formula  system  functional  remark  initial-state Y 3d binding-energy shift from the perfect crystal (mean over 3 atoms 2.2 Å from the defect's centre, the lower in value of 2 sorts there) [eV]  initial-state Y 3d binding-energy shift from the perfect crystal (one atom 2.2 Å from the defect's centre, the higher in value of 2 sorts there) [eV]
cubic Y2O3  oxygen self-interstitial (O_i), defect charge of -2  DFT-r2SCAN  such values missed their lab check, which had only other elements  -0.71  -0.63